compound	case	theory	remark	¹⁷O quadrupole coupling C_Q (eQV_zz/h) [MHz]
InGaZnO4 in a low-density amorphous state at 5.53 g/cm³	O atom (bonded to 2 In, 1 Ga and 1 Zn at 1.87 to 2.53 Å), no defects, quench #4	HSE06 on r2SCAN geometries	such values missed their lab check; a learned potential made the glass	4.02